{"formula": "CrGeWO6", "sg": "P42nm, No. 102", "xc": "r²SCAN+U", "mean on site force constant (Cr) [N/m]": 365, "mean on site force constant (Ge) [N/m]": 380, "mean on site force constant (W) [N/m]": 555, "mean on site force constant (O) [N/m]": 271}
{"formula": "Ba2AlRuO6", "sg": "R-3m", "xc": "r2SCAN", "mean on site force constant (Ba) [N/m]": 109, "mean on site force constant (Al) [N/m]": 256, "mean on site force constant (Ru) [N/m]": 577, "mean on site force constant (O) [N/m]": 186}
{"formula": "ordered In0.875Al0.125As", "sg": "F-43m, No. 216", "xc": "r²SCAN+rVV10", "mean on site force constant (In) [N/m]": 135, "mean on site force constant (Al) [N/m]": 133, "mean on site force constant (As) [N/m]": 155}
{"formula": "magnesium telluride (MgTe)", "sg": "P42/mnm, No. 136", "xc": "r²SCAN+rVV10", "mean on site force constant (Mg) [N/m]": 79, "mean on site force constant (Te) [N/m]": 92}
{"formula": "magnesium fluoride (MgF2)", "sg": "Pbcn, No. 60", "xc": "r2SCAN", "mean on site force constant (Mg) [N/m]": 198, "mean on site force constant (F) [N/m]": 129}
{"formula": "orthorhombic lithium hexafluoroferrate", "xc": "r²SCAN+U", "mean on site force constant (Li) [N/m]": 58, "mean on site force constant (Fe) [N/m]": 356, "mean on site force constant (F) [N/m]": 115}
{"formula": "ordered Hf0.25Zr0.75O2", "sg": "P-1, No. 2", "xc": "r2SCAN", "mean on site force constant (Hf) [N/m]": 366, "mean on site force constant (Zr) [N/m]": 361, "mean on site force constant (O) [N/m]": 217}
{"formula": "Heusler ScPd2Sn", "sg": "Fm-3m", "xc": "r2SCAN", "mean on site force constant (Sc) [N/m]": 109, "mean on site force constant (Pd) [N/m]": 52, "mean on site force constant (Sn) [N/m]": 122}
{"formula": "magnesium metaborate (MgB2O4)", "sg": "Pbcn, No. 60", "xc": "r2SCAN", "mean on site force constant (Mg) [N/m]": 159, "mean on site force constant (B) [N/m]": 653, "mean on site force constant (O) [N/m]": 417}
{"formula": "BaP4Te2", "sg": "Pnma, No. 62", "xc": "r²SCAN+rVV10", "mean on site force constant (Ba) [N/m]": 48, "mean on site force constant (P) [N/m]": 198, "mean on site force constant (Te) [N/m]": 78}
{"formula": "Ca3MgMnO6", "sg": "R-3c, No. 167", "xc": "r²SCAN+U", "mean on site force constant (Ca) [N/m]": 134, "mean on site force constant (Mg) [N/m]": 168, "mean on site force constant (Mn) [N/m]": 509, "mean on site force constant (O) [N/m]": 182}
{"formula": "YCuSe2", "sg": "P3m1", "xc": "r2SCAN", "mean on site force constant (Y) [N/m]": 119, "mean on site force constant (Cu) [N/m]": 51, "mean on site force constant (Se) [N/m]": 115}
{"formula": "Ba3GeO5", "sg": "P4/ncc", "xc": "r2SCAN", "mean on site force constant (Ba) [N/m]": 97, "mean on site force constant (Ge) [N/m]": 583, "mean on site force constant (O) [N/m]": 163}
{"formula": "BaCdAsF", "sg": "P4/nmm", "xc": "r2SCAN", "mean on site force constant (Ba) [N/m]": 82, "mean on site force constant (Cd) [N/m]": 71, "mean on site force constant (As) [N/m]": 90, "mean on site force constant (F) [N/m]": 54}
{"formula": "rhombohedral CsGeCl3", "sg": "R3m", "xc": "r²SCAN+rVV10", "mean on site force constant (Cs) [N/m]": 15, "mean on site force constant (Ge) [N/m]": 114, "mean on site force constant (Cl) [N/m]": 47}
{"formula": "Al7BN8", "sg": "Cm, No. 8", "xc": "r2SCAN", "mean on site force constant (Al) [N/m]": 371, "mean on site force constant (B) [N/m]": 239, "mean on site force constant (N) [N/m]": 358}